First-principles data

We ran r²SCAN on Cr3Ru13Si16 [R3] and found that its computed bandgap is 0.00 eV.